Computed values

r²SCAN run on ordered Hf0.5Zr0.5O2 (No. 7), H_i–W_Hf complex, polar orthorhombic phase, Hf and Zr in alternate (001) planes, charge -2, C1 symmetry, local vibrational mode: the 3rd highest of 3 (remark: may lie within the host's longitudinal optical band) finished: harmonic wavenumber = 801 cm-1, harmonic wavenumber (¹⁸O in place of ¹⁶O at a nearby O) = 797 cm-1
DD-r2SCAN run on β-Si3N4, H_i–Si_N complex, 3-fold Si-coordinated N site, mean distance 1.74 Å, total magnetic moment 0 μB for q = +2 and 1 μB for q = +1, metastable configuration for q = +2 (remark: one charge is never the lowest (negative U); the pair isn't bound at some charges) finished: mass-weighted displacement ΔQ between the charge states (+2/+1) = 2.90 amu^½ Å, largest displacement of an atom between the charge states (+2/+1) = 0.37 Å
r²SCAN run on As substituting for Si at the Σ9 (221)[1-10] symmetric tilt grain boundary in diamond-cubic Si, most stable site, charge +1, one solute atom per 1.33 nm² (remark: no finite-size charge correction) finished: shortest As-Si distance from the solute = 2.37 Å, Bader charge of the As solute = -1.29 e, Voronoi volume of the As solute = 20.5 Å³
LAK on r2SCAN geometries run on Ga-Zn-O in the amorphous phase (Ga:Zn at. ratio 5:1), O atom (bonded to 3 Ga at 1.82 to 1.99 Å), quenched structure 4, no defects (remark: such values missed their lab check; a learned potential made the glass) finished: quadrupole coupling C_Q of ¹⁷O = 4.40 MHz
HSE06 run on zircon-type HfSiO4, point defect Co_Hf, charge -2, spin 3/2, about Cs symmetry, nucleus: Hf with 8 O at 2.04 to 2.33 Å, 3.5 Å from the atom with the most spin finished: net spin on the atom (in its Voronoi cell) = 0.001 electrons, net d spin on the atom (in its PAW sphere) = 0.001 electrons
PBEsol on HSE06 geometries run on wurtzite AlN (P63mc), Zr on Al's site next to Zr on Al's site, charge +1, spin 1/2, about Cs symmetry, nucleus: Al with 4 N at 1.86 to 1.90 Å, 3.15 Å from the atom with the most spin, mean of 2 alike (remark: the isotropic part lacks core polarization) finished: isotropic ²⁷Al hyperfine coupling a = 15.5 MHz, axial ²⁷Al hyperfine coupling b (A∥ = a + 2b) = 0.71 MHz
r²SCAN run on Ga-Zn-O in the amorphous phase (Ga:Zn at. ratio 1:5), Zn atom (with a share of the trapped electrons; neighbours O at 1.96 and 1.98 Å; nearest metal Zn at 2.35 Å; 3.87 Å from the defect) at interstitial H (charge -1; as a hydroxyl; nearest metals Zn at 2.4 Å, Zn at 2.5 Å, Zn at 2.6 Å, Zn at 2.6 Å and Zn at 2.8 Å) (remark: a learned potential made the glass; it may ionize in a larger cell; metals trap two of the electrons, and in HSE06 such forms are almost never as stable as charge +1; includes a lasting rearrangement of the glass) finished: gain of s electrons in the atom's sphere (relative to the same atom without the defect) = 0.15
HSE06 run on quartz (SiO2) (No. 154), Sn_Si–As_Si complex, charge 0, spin 1/2, about C1 symmetry, nucleus: Si with 4 O at 1.61 to 1.62 Å, 3.15 Å from the atom with the most spin (remark: this charge is never the stable one; the isotropic part lacks core polarization) finished: principal ²⁹Si hyperfine value (smallest in size) = -17.1 MHz, principal ²⁹Si hyperfine value (middle in size) = -17.2 MHz, principal ²⁹Si hyperfine value (largest in size) = -26.3 MHz
PBE0-D3(BJ)//ωB97X-D3(BJ) run on gaseous TiH(vinyl)3, name: hydridotrivinyltitanium (remark: not checked against measurements) finished: vertical ionization energy = 9.01 eV, adiabatic ionization energy (the cation is rearranged) = 5.58 eV, adiabatic electron affinity (the anion is rearranged) = 1.02 eV, anion vertical detachment energy (the anion is rearranged) = 1.65 eV
LAK ΔSCF on r2SCAN geometries run on TaN(001)–amorphous HfO2–TaN(001) junction with O added at an areal density of 4.8 nm⁻², Hf atom (bonded to 5 O at 2.00 to 2.29 Å and 1 N at 2.12 Å; bonded to the added N; 3.5 Å into the amorphous HfO2 from the electrode's outer plane) at interstitial N (1.6 Å into the amorphous HfO2 from the electrode's outer plane) in a stack (remark: atoms' shifts narrowly missed their lab check; one small model of the interface; the stack has a lower, rebuilt form; includes a wider rearrangement of the stack; the oxide's binding energies are probably too high) finished: difference of the Hf 4f binding energy from that of gaseous HfF4 (the solid's counted from the Fermi level, and the gas's from the vacuum level) = -8.20 eV
LAK on r2SCAN geometries run on Ga-Zn-O in the amorphous phase (Ga:Zn at. ratio 2:1), O atom (bonded to 2 Ga and 1 Zn; 3.17 Å from the defect) at an O vacancy (charge +2; the missing O was bonded to 3 Ga; nearest metals Ga at 2.0 Å, Ga at 2.5 Å, Ga at 3.1 Å, Ga at 3.5 Å and Ga at 3.5 Å) (remark: such values missed their lab check; a learned potential made the glass) finished: quadrupole coupling C_Q of ¹⁷O = 4.96 MHz
HISS run on monoclinic ZrO2 (No. 14), point defect Ba_Zr, overall spin moment 1 μB when the defect charge is -1, 0 μB when it is -2 (remark: one charge is never the lowest (negative U)) finished: mass-weighted displacement ΔQ between the charge states (-1/-2) = 4.04 amu^½ Å, largest displacement of an atom between the charge states (-1/-2) = 0.39 Å
HSE06 on r2SCAN geometries run on BAs (F-43m) with Ge on 6.25% of the As sites (2.3×10²¹ cm⁻³), periodic array of neutral dopants, at the undoped r2SCAN lattice, no spin-orbit coupling (remark: this method missed its lab check) finished: calculated change in the band gap on doping (between the host-like band edges) = -0.174 eV
ωB97M-V/C-PCM//B3LYP-D4 with no outer waters run on reduction half-reaction of [WOF4(OH)]⁻ in aqueous solution, [WOF4(OH)]⁻ + H⁺ + e⁻ → [WOF4(H2O)]⁻ (remark: the same calculation in ωB97M-V/SMD missed its lab check) finished: standard reduction potential vs SHE = -0.26 V
r2SCAN with semicore states run on In-Ga-O in the amorphous phase (In:Ga at. ratio 1:5), O atom (bonded to 3 Ga at 1.84 to 1.89 Å) (the highest in coupling of 3 such), quenched structure 6, no defects (remark: such values missed their lab check; a learned potential made the glass) finished: quadrupole coupling C_Q of ¹⁷O = 6.00 MHz
r²SCAN run on In-Ga-Zn oxide (amorphous, 5:1:3 metal atomic ratio), In atom (bonded to 7 O; 3.81 Å from the defect) at an O vacancy holding one H (charge -1; as H on metal; the missing O was bonded to 4 In; nearest metals In at 1.8 Å, In at 1.9 Å, In at 2.1 Å, In at 2.8 Å and Ga at 3.7 Å) (remark: not checked against measurements; a learned potential made the glass; it may ionize in a larger cell; metals trap two of the electrons, and in HSE06 such forms are almost never as stable as charge +1; without the cell's charged background, about 0.2 eV higher per unit of positive charge; with the core hole its sign may differ) finished: initial-state In 1s binding-energy shift (relative to its element's mean in the defect-free film) = 0.12 eV, initial-state In 1s binding-energy shift (relative to the same atom without the defect) = 0.04 eV